Compound & Method & Remark & Result \\
\hline
a single Ir adatom at a B step (with a triangular microfacet) of Cu(111) & transition-state theory on r2SCAN+rVV10 & this method missed its lab check on barriers; the adatom is metastable, as it's lower once it enters or rearranges the surface & on-terrace surface-diffusion hopping rate per path at 25 °C 8e+10 s⁻¹ \\
Ir monomer at a close-packed step on Rh(100) & transition-state theory on PBEsol & the same calculation in r2SCAN+rVV10 missed its lab check on barriers & on-terrace surface-diffusion hopping rate per path at 25 °C 3.9e-10 s⁻¹; on-terrace surface-diffusion hopping rate per path at 100 °C 9.1e-06 s⁻¹; on-terrace surface-diffusion hopping rate per path at 250 °C 0.87 s⁻¹; on-terrace surface-diffusion hopping rate per path at 400 °C 500 s⁻¹ \\
isolated Mo adatom at an Ge-alloyed close-packed step edge on Mo(110) (Ge in alternate edge sites) & transition-state theory on PBEsol with r2SCAN+rVV10's prefactor & the same calculation in r2SCAN+rVV10 missed its lab check on barriers; the adatom is metastable, as it's lower once it enters or rearranges the surface; the added element's arrangement is assumed & on-terrace surface-diffusion hopping rate per path at 25 °C 110 s⁻¹; on-terrace surface-diffusion hopping rate per path at 100 °C 13000 s⁻¹; on-terrace surface-diffusion hopping rate per path at 250 °C 2.9e+06 s⁻¹; on-terrace surface-diffusion hopping rate per path at 400 °C 5.8e+07 s⁻¹ \\